Simulation summary

Task: estimate the DFT (LDA) result for CoAl2 (space group Fm-3m).
Answer: single-crystal elastic constant C44 51.56 GPa, ν (Hill average) 0.317, longitudinal acoustic velocity (polycrystalline average) 6.891 km/s, transverse elastic wave velocity in the polycrystal 3.566 km/s and Debye temperature from elastic wave velocities 489.4 K

Q: What does MACE-MPA-0 (machine-learned potential) give for LuOF (space group R-3m)?
A: The single-crystal elastic constant C44 is 94.92 GPa, the ν (Hill average) is 0.287, the longitudinal acoustic velocity (polycrystalline average) is 5.142 km/s, the transverse elastic wave velocity in the polycrystal is 2.812 km/s and the Debye temperature from elastic wave velocities is 403.3 K.

Q: What does MACE-MPA-0 (machine-learned potential) give for Sn5Ge10C (space group P3m1)?
A: The single-crystal elastic constant C44 is 18.10 GPa, the ν (Hill average) is 0.337, the empirically predicted hardness HV is 3.159 GPa, the longitudinal acoustic velocity (polycrystalline average) is 3.970 km/s, the transverse elastic wave velocity in the polycrystal is 1.969 km/s and the Debye temperature from elastic wave velocities is 223.2 K.

Q: What does MACE-MPA-0 (machine-learned potential) give for Zn3Hg3Se5Te (space group P3m1)?
A: The single-crystal elastic constant C44 is 13.78 GPa, the ν (Hill average) is 0.341, the longitudinal acoustic velocity (polycrystalline average) is 3.165 km/s, the transverse elastic wave velocity in the polycrystal is 1.557 km/s and the Debye temperature from elastic wave velocities is 171.0 K.

Task: estimate the EAM (force field) result for FeCo3Pt3 (space group R3m).
Answer: single-crystal elastic constant C44 53.37 GPa, ν (Hill average) 0.369, longitudinal acoustic velocity (polycrystalline average) 4.308 km/s, transverse elastic wave velocity in the polycrystal 1.962 km/s and Debye temperature from elastic wave velocities 282.4 K

Q: What does PET-MAD-S 1.6 (machine-learned potential) give for Ga2Al4N3P3 (space group P3m1)?
A: The single-crystal elastic constant C44 is 60.55 GPa, the ν (Hill average) is 0.271, the empirically predicted hardness HV is 9.951 GPa, the longitudinal acoustic velocity (polycrystalline average) is 7.726 km/s, the transverse elastic wave velocity in the polycrystal is 4.329 km/s and the Debye temperature from elastic wave velocities is 581.1 K.

Task: estimate the SevenNet-l3i5 (machine-learned potential) result for Cd5HgS3Se3 (space group P3m1).
Answer: single-crystal elastic constant C44 12.51 GPa, ν (Hill average) 0.367, longitudinal acoustic velocity (polycrystalline average) 3.564 km/s, transverse elastic wave velocity in the polycrystal 1.635 km/s and Debye temperature from elastic wave velocities 180.2 K

Task: estimate the MACE-MPA-0 (machine-learned potential) result for Ir2CoAl3 (space group P4/mmm).
Answer: single-crystal elastic constant C44 129.4 GPa, ν (Hill average) 0.289, longitudinal acoustic velocity (polycrystalline average) 5.957 km/s, transverse elastic wave velocity in the polycrystal 3.247 km/s and Debye temperature from elastic wave velocities 458.7 K

Task: estimate the SevenNet-0 (machine-learned potential) result for Mg3AuAg2 (space group P4/mmm).
Answer: single-crystal elastic constant C44 30.70 GPa and ν (Hill average) 0.410

Q: What does PET-MAD-S 1.6+D3(BJ) (machine-learned potential) give for K2ScTlBr6 (space group R3)?
A: The single-crystal elastic constant C44 is 8.13 GPa, the ν (Hill average) is 0.350, the longitudinal acoustic velocity (polycrystalline average) is 2.392 km/s, the transverse elastic wave velocity in the polycrystal is 1.148 km/s and the Debye temperature from elastic wave velocities is 117.3 K.

Q: What does MACE-MPA-0+D3(BJ) (machine-learned potential) give for rhombohedral Lu6MoO12 (space group R-3)?
A: The single-crystal elastic constant C44 is 74.51 GPa, the ν (Hill average) is 0.316, the longitudinal acoustic velocity (polycrystalline average) is 5.133 km/s, the transverse elastic wave velocity in the polycrystal is 2.663 km/s and the Debye temperature from elastic wave velocities is 380.8 K.

Task: estimate the SevenNet-l3i5 (machine-learned potential) result for Sc5Co4Pb (space group P4/mmm).
Answer: single-crystal elastic constant C44 16.06 GPa, ν (Hill average) 0.390, longitudinal acoustic velocity (polycrystalline average) 4.589 km/s, transverse elastic wave velocity in the polycrystal 1.951 km/s and Debye temperature from elastic wave velocities 254.1 K

Task: estimate the DFT-r2SCAN result for MgHgPb2As4 (space group I-4).
Answer: single-crystal elastic constant C44 28.28 GPa, ν (Hill average) 0.315, longitudinal acoustic velocity (polycrystalline average) 3.382 km/s, transverse elastic wave velocity in the polycrystal 1.759 km/s and Debye temperature from elastic wave velocities 189.3 K

Task: estimate the MACE-MPA-0 (machine-learned potential) result for MgZr3N4 (space group I4/mmm).
Answer: single-crystal elastic constant C44 129.0 GPa, ν (Hill average) 0.235, longitudinal acoustic velocity (polycrystalline average) 7.891 km/s, transverse elastic wave velocity in the polycrystal 4.642 km/s and Debye temperature from elastic wave velocities 672.7 K

Q: What does PET-OMat-S (machine-learned potential) give for PdAuSb4 (space group P4/mmm)?
A: The single-crystal elastic constant C44 is 5.99 GPa, the ν (Hill average) is 0.429, the longitudinal acoustic velocity (polycrystalline average) is 3.243 km/s, the transverse elastic wave velocity in the polycrystal is 1.141 km/s and the Debye temperature from elastic wave velocities is 131.0 K.

Q: What does PET-OMat-S (machine-learned potential) give for Sr3MgFe2O9 (space group P3m1)?
A: The single-crystal elastic constant C44 is 64.65 GPa, the ν (Hill average) is 0.243, the longitudinal acoustic velocity (polycrystalline average) is 6.231 km/s, the transverse elastic wave velocity in the polycrystal is 3.629 km/s and the Debye temperature from elastic wave velocities is 523.0 K.

Task: estimate the SevenNet-l3i5 (machine-learned potential) result for Ba2InO4 (space group I4/mmm).
Answer: single-crystal elastic constant C44 33.67 GPa, ν (Hill average) 0.308, longitudinal acoustic velocity (polycrystalline average) 4.690 km/s, transverse elastic wave velocity in the polycrystal 2.469 km/s and Debye temperature from elastic wave velocities 314.2 K

Q: What does EAM (force field) give for Ti2MoNi (space group P4/mmm)?
A: The single-crystal elastic constant C44 is 87.55 GPa, the ν (Hill average) is 0.312, the longitudinal acoustic velocity (polycrystalline average) is 5.720 km/s, the transverse elastic wave velocity in the polycrystal is 2.990 km/s and the Debye temperature from elastic wave velocities is 399.5 K.

Q: What does PET-MAD-S 1.6 (machine-learned potential) give for Sr2CN2Cl2 (space group P-3m1)?
A: The single-crystal elastic constant C44 is 6.32 GPa, the ν (Hill average) is 0.305, the longitudinal acoustic velocity (polycrystalline average) is 3.508 km/s, the transverse elastic wave velocity in the polycrystal is 1.857 km/s and the Debye temperature from elastic wave velocities is 215.9 K.

Q: What does PET-OMat-S (machine-learned potential) give for Mn2Co4AlSn (space group R-3m)?
A: The single-crystal elastic constant C44 is 84.11 GPa, the ν (Hill average) is 0.274, the longitudinal acoustic velocity (polycrystalline average) is 6.053 km/s, the transverse elastic wave velocity in the polycrystal is 3.380 km/s and the Debye temperature from elastic wave velocities is 483.2 K.

Q: What does PET-MAD-S 1.6+D3(BJ) (machine-learned potential) give for Xe (space group P63/mmc)?
A: The single-crystal elastic constant C44 is 2.18 GPa and the ν (Hill average) is 0.241.

Task: estimate the PET-OMat-S (machine-learned potential) result for SrRhGaO6 (space group P312).
Answer: single-crystal elastic constant C44 34.46 GPa, ν (Hill average) 0.325, longitudinal acoustic velocity (polycrystalline average) 5.161 km/s, transverse elastic wave velocity in the polycrystal 2.628 km/s and Debye temperature from elastic wave velocities 363.4 K

Q: What does EAM (force field) give for Co2Ni7 (space group P-31m)?
A: The single-crystal elastic constant C44 is 69.86 GPa, the ν (Hill average) is 0.305, the longitudinal acoustic velocity (polycrystalline average) is 5.673 km/s, the transverse elastic wave velocity in the polycrystal is 3.004 km/s and the Debye temperature from elastic wave velocities is 450.1 K.

Q: What does PET-OMAD-S (machine-learned potential) give for Ti2MoGe2 (space group P4/mbm)?
A: The single-crystal elastic constant C44 is 108.7 GPa, the ν (Hill average) is 0.246, the longitudinal acoustic velocity (polycrystalline average) is 6.318 km/s, the transverse elastic wave velocity in the polycrystal is 3.668 km/s and the Debye temperature from elastic wave velocities is 489.3 K.

Task: estimate the PET-OMAD-S (machine-learned potential) result for Ta2NbAl5 (space group I4/mmm).
Answer: single-crystal elastic constant C44 91.50 GPa and ν (Hill average) 0.258

Q: What does SevenNet-0 (machine-learned potential) give for WRu2Ni3Al4 (space group P4mm)?
A: The single-crystal elastic constant C44 is 72.41 GPa, the ν (Hill average) is 0.392, the longitudinal acoustic velocity (polycrystalline average) is 5.633 km/s, the transverse elastic wave velocity in the polycrystal is 2.373 km/s and the Debye temperature from elastic wave velocities is 339.8 K.

Q: What does EAM (force field) give for Co2Pt2Cu3 (space group R3m)?
A: The single-crystal elastic constant C44 is 44.84 GPa, the ν (Hill average) is 0.362, the longitudinal acoustic velocity (polycrystalline average) is 4.107 km/s, the transverse elastic wave velocity in the polycrystal is 1.908 km/s and the Debye temperature from elastic wave velocities is 277.0 K.

Q: What does MACE-MPA-0 (machine-learned potential) give for NaPuCO5 (space group P6_3/mmc)?
A: The single-crystal elastic constant C44 is 9.13 GPa, the ν (Hill average) is 0.341, the longitudinal acoustic velocity (polycrystalline average) is 3.301 km/s, the transverse elastic wave velocity in the polycrystal is 1.623 km/s and the Debye temperature from elastic wave velocities is 223.5 K.

Task: estimate the SevenNet-l3i5 (machine-learned potential) result for TaCo (space group P4/mmm) (remark: doubtful: it relaxed to a cell whose proportions differ from the given one's by over 8%).
Answer: single-crystal elastic constant C44 51.84 GPa, ν (Hill average) 0.441, longitudinal acoustic velocity (polycrystalline average) 4.333 km/s, transverse elastic wave velocity in the polycrystal 1.412 km/s and Debye temperature from elastic wave velocities 197.0 K

Task: estimate the PET-OMat-S (machine-learned potential) result for Zr2V3Cr (space group R-3m).
Answer: single-crystal elastic constant C44 20.61 GPa, ν (Hill average) 0.397, longitudinal acoustic velocity (polycrystalline average) 5.039 km/s, transverse elastic wave velocity in the polycrystal 2.084 km/s and Debye temperature from elastic wave velocities 277.4 K

Task: estimate the DFT-HSE06 result for VRu2Zn (space group Fm-3m).
Answer: single-crystal elastic constant C44 131.0 GPa, ν (Hill average) 0.323, longitudinal acoustic velocity (polycrystalline average) 6.265 km/s, transverse elastic wave velocity in the polycrystal 3.207 km/s and Debye temperature from elastic wave velocities 453.4 K

Q: What does MACE-MPA-0 (machine-learned potential) give for Ti2FeN (space group R-3m) (remark: doubtful: it relaxed to a cell whose proportions differ from the given one's by over 8%)?
A: The single-crystal elastic constant C44 is 32.45 GPa, the ν (Hill average) is 0.364, the longitudinal acoustic velocity (polycrystalline average) is 6.039 km/s, the transverse elastic wave velocity in the polycrystal is 2.789 km/s and the Debye temperature from elastic wave velocities is 412.6 K.